DFT results

Task: estimate the r2SCAN+rVV10 result for the reaction As-Se + H2O → As-OH + H-Se of one molecule with one As-Se bond in As₂Se₃ (amorphous) (in the pre-reactive complex for attack at As in 3-fold Se coordination, at a typical 2.5 Å bond to a leaving Se that links 2 As at an angle of 88°) (remark: a learned potential made the glass).
Answer: distance between the attacked As and the leaving Se 2.46 Å, As···O separation of the attacked centre and the guest molecule's O 2.74 Å, O(molecule)–H(transferred) distance 0.98 Å and distance of the transferred hydrogen atom from the leaving selenium atom 5.51 Å